TiTaNbCo$_9$ intermetallic (P4mm), under biaxial strain of -1% in the (001) plane
functional: PW91
mean density of states in a window of roughly ±0.4 eV centred on E$_F$: 1.189 states/eV per atom
elastic strain energy: 2.993 meV/atom
average in-plane stress (tensile positive): -4.185 GPa